Simulation summary

r²SCAN+U predicts that NiTmO3 perovskite (space group #14) has a formation energy of -2.58 eV/atom.

r2SCAN predicts that Zr2YSbO4 (space group #123) has a formation energy of -3.10 eV/atom.

PBE gives Ti2LiN3 (space group #63) a formation energy of -1.35 eV/atom.

r2SCAN gives CuMn2NaAs2 (space group #129) a formation energy of -0.44 eV/atom.

r2SCAN gives Be4Cl3F5 (space group #1) a formation energy of -2.79 eV/atom.

PBE gives GaAuHf (space group #187) a formation energy of -0.51 eV/atom.

HSE06 predicts that Hf5N4S4 (space group #10) has a formation energy of -1.79 eV/atom.

LDA predicts that V4LiNS4 (space group #166) has a formation energy of -1.22 eV/atom.

r2SCAN gives CoNbB (space group #62) (no spin) a formation energy of -0.52 eV/atom.

r²SCAN+rVV10 predicts that PdCl3 (space group R-3c) has a formation energy of -0.60 eV/atom.

r2SCAN predicts that CsRuCl6 (space group R-3m) has a formation energy of -1.11 eV/atom.

HSE06 gives BiB2AsO6 (space group C2) a formation energy of -1.82 eV/atom.

r²SCAN+rVV10 gives RhAuRb2Cl6 (space group #225) a formation energy of -1.33 eV/atom.

r²SCAN+U gives Mn9O10 (space group #8) a formation energy of -1.95 eV/atom.

HSE06 predicts that NaLi4Mg(BO3)(CO3)2 (space group Pm) (no spin) has a formation energy of -2.12 eV/atom.

r2SCAN predicts that FeTiBaAs2 (space group #131) has a formation energy of -0.95 eV/atom.

Experiment gives K2S2O7 (C2/c) a formation enthalpy of -1986.6 kJ/mol (298 K). r2SCAN predicts that K2S2O7 (space group #44) has a formation energy of -1.75 eV/atom.

r2SCAN predicts that K2P4O11 (space group #43) has a formation energy of -2.32 eV/atom.

r²SCAN+rVV10 gives MoNbSr2O6 (space group #14) a formation energy of -2.98 eV/atom.

r2SCAN predicts that Li5Ca2Zr3N7 (space group R3m) has a formation energy of -1.26 eV/atom.

HSE06 predicts that AuLa3O4 (space group #123) has a formation energy of -2.98 eV/atom.

PBE predicts that CsYbCl3 (space group Pm-3m) has a formation energy of -2.23 eV/atom.

r2SCAN gives Ga5PdSc3 (space group #189) (no spin) a formation energy of -0.79 eV/atom.

PBE predicts that GaCoNd (space group #62) has a formation energy of -0.40 eV/atom.